DFT results

LAK on r2SCAN geometries gives a Zn atom (bonded to 6 O; to 5 O without the defect; 3.12 Å from the defect) at an O vacancy holding one H (charge -1; as H on metal; the missing O was bonded to 1 In, 1 Ga and 2 Zn; nearest metals Zn at 1.9 Å, Zn at 2.1 Å, In at 2.7 Å, Ga at 2.7 Å and Zn at 3.1 Å) in amorphous form of InGaZnO4 (remark: such values missed their lab check; a learned potential made the glass; metals trap two of the electrons, and in HSE06 such forms are almost never as stable as charge +1) a zinc-67 quadrupolar coupling C_Q of -11.8 MHz.
ωB97X-D3(BJ) predicts that gaseous AlMe3(C2H4) (name: (ethylene)trimethylaluminium) has a shortest distance from the central aluminum atom to a ligand carbon atom of 1.967 Å, a longest center-to-ligand Al–C distance of 2.641 Å, a smallest C–Al–C bond angle of 118 deg, a largest carbon–aluminum–carbon bond angle of 119 deg, a smallest C-Al-C2H4 angle of 96 degrees and a largest C-Al-C2H4 angle of 98 degrees.
CCSD(T)//ωB97X-D3(BJ) gives electron-impact cracking of AsH(CF3) gas to AsH⁺ + CF3 + 2e⁻ (remark: not checked against measurements) a 0 K thermochemical threshold energy of 12.01 eV.
r2SCAN meta-GGA predicts that an O atom (bonded to 1 In, 1 Ga and 1 Zn; 2.94 Å from the defect) at interstitial H (charge -1; as H on metal; nearest metals Zn at 1.6 Å, In at 2.0 Å, Zn at 3.0 Å, Ga at 3.1 Å and Zn at 3.2 Å) in In-Ga-Zn oxide (amorphous, 5:1:6 metal atomic ratio) (remark: not checked against measurements; a learned potential made the glass; usually not the lowest form at this charge; without the cell's charged background, about 0.2 eV higher per unit of positive charge; with the core hole its sign may differ) has an initial-state contribution to the O 1s binding energy shift from the average over O atoms in the defect-free film of 0.39 eV and an initial-state O 1s core-level binding energy shift relative to the same atom in the defect-free structure of -0.05 eV.
LAK on r2SCAN geometries gives an In atom (neighbours O at 2.09, 2.18, 2.20 and 2.42 Å; nearest metal Ga at 3.09 Å; 2.07 Å from the defect) with the most spin in its sphere at an O vacancy (charge +1; the missing O was bonded to 1 In and 2 Ga; nearest metals In at 2.1 Å, Ga at 2.3 Å, Ga at 2.4 Å, In at 3.1 Å and Ga at 3.5 Å) in amorphous ternary oxide containing indium and gallium in a mole ratio of 1 to 2 (remark: a learned potential made the glass; this form is never the stable one in HSE06) a s-orbital spin population in the atom's PAW sphere of 0.208 electrons, a np↑ − np↓ within the atomic PAW sphere of 0.089 electrons and a d-projected spin population within the atomic PAW sphere of -0.005 electrons.
r2SCAN-D4/SMD//B3LYP-D4 with no outer waters and a literature proton hydration energy gives the reaction [SiO(OH)3]⁻(aq) ⇌ [SiO2(OH)2]²⁻(aq) + H⁺(aq) (remark: the same calculation in ωB97M-V/SMD missed its lab check; the method's mean absolute error on like measurements is 4.0 log units) an acid ionization constant (pK_a) at 25 °C of 23.9.
r2SCAN+rVV10 predicts that one Ag atom on defect-free freestanding single-layer 1T-TiS2 (remark: not checked against measurements) has a ΔE‡ for passage through the sheet, relative to the landing site of 2.87 eV.
r2SCAN+rVV10//rev-vdW-DF2 predicts that the reaction Ir(EtCp)(cod)* → Ir(cyclo[C(CHCH3)CHCHCHCH])(cod)* + H* on Ir(111) precovered with 1.2 (EtCp) per nm² (1.61 nm² cell, cod: 1,5-cyclooctadiene) (remark: the same calculation in rev-vdW-DF2 missed its lab check on clean surfaces' barriers; the barrier may be too high, as the path starts above the reactants' lowest state) has an activation energy (Ea) relative to the adsorbed reactant state of 0.85 eV.
CCSD(T)//ωB97X-D3(BJ) gives the gas-phase reaction e + BrF3 → BrF2 + F⁺ + 2e (remark: not checked against measurements) a 0 K thermochemical threshold energy of 19.72 eV.
DD-PBE0 gives fluorine interstitial (F_i) in a-In-Ga-Zn-O with In:Ga:Zn = 1:3:2 (fluoride site in the -1 state, F–cation distances 1.87 Å (Ga) and 2.27 Å (Zn), EF at the CB edge, ref. ½F2) (remark: a learned potential made the glass; not checked against measurements; one site in one model) an energy required to form the defect in charge state -1 of -3.80 eV.
r2SCAN meta-GGA gives O impurity at the bcc W Σ7 (321)[-111] symmetric tilt GB (1 solute atom per 0.94 nm²) (remark: not checked against measurements) a ΔE_seg,FS from interstitial bulk W, minimum-energy site on either fracture surface, negative if bound of -5.51 eV.
PBEsol on r2SCAN geometries predicts that Cu diffusion by exchange with a vacancy in B2Hf (space group P6/mmm, hexagonal) (on the Hf sublattice, in a pair with one Hf vacancy) (remark: not checked against measurements; may not be converged with the cell's size) has a vacancy–solute binding energy, positive for attraction of -0.18 eV.
one-shot HSE06 on r2SCAN+rVV10 orbitals and geometries predicts that a freestanding Al2O3 thin film with (-201) surfaces and 8 cation layers derived from the bulk θ structure (C2/m) (pristine surface, indexed using lattice parameters 11.8, 2.9 and 5.6 Å) (remark: not checked against measurements; the k-mesh can miss a band edge) has an ionisation potential averaged over the two faces of 8.82 eV, a χ (mean of both faces) of 2.67 eV and a computed energy band gap (counting any surface states) of 6.16 eV.
HSE06 hybrid DFT gives Na migration by the interstitial mechanism in HfSiO4 (space group I41/amd) (path: the lowest for long-range travel along one line, charge +1) (remark: not checked against measurements) a lowest eigenvalue of the saddle-point elastic dipole tensor relative to the orientation-averaged ground state (positive for lattice expansion) of -1.5 eV, an intermediate principal value of the saddle-point elastic dipole tensor relative to the orientation-averaged ground state (positive = expansive) of 1.3 eV and a largest eigenvalue of ΔPij = Pij(saddle) − ⟨Pij(ground state)⟩ averaged over orientations (positive for lattice expansion) of 2.2 eV.
r2SCAN+rVV10 gives the reaction O-WF5* + Si2H6 → O-WHF4* + SiH2(SiH3)F (ligand swap with a co-reactant; following O-H* + WF6 → O-WF5* + HF; the grafted W is bonded to one O of the surface) on α-cristobalite SiO2(101) with 4.9 single silanols per nm² (1.63 nm² cell) a TS distance between the W and H atoms that become bonded of 1.86 Å, a TS distance between the Si and F atoms that become bonded of 1.96 Å, a R(H-Si) in the transition-state geometry, bond broken of 1.62 Å, a R(W-F) in the transition-state geometry, bond broken of 2.11 Å and a lower bound on the magnitude of the imaginary frequency at the transition state of 130 cm^-1.
HSE06 hybrid DFT predicts that O vacancy in the vicinity of the a-Al2O3/a-ZrO2 interface (4.2 Å from interface 1 in a-ZrO2, coordinated by 3 Zr) (remark: one site in one model) has a total spin moment in charge state +2 of 0.00 Bohr magnetons and a smallest Zr-Zr interatomic distance across the vacant site (charge state +2) of 3.61 Å.